When tetragonal CsAgPo (P4/nmm) (biaxial ε$_{∥}$ = +3%, (001) plane) is calculated with CAM-B3LYP+SOC, the lowest zone-centre optic mode frequency (negative when imaginary) is 26.29 cm-1.
We ran PBEsol on hexagonal tungsten monohydride (P6$_{3}$/mmc) (biaxial ε$_{∥}$ = -1.5%, (0001) plane) and found that its lowest zone-centre optic mode frequency (negative when imaginary) is 147.5 cm-1.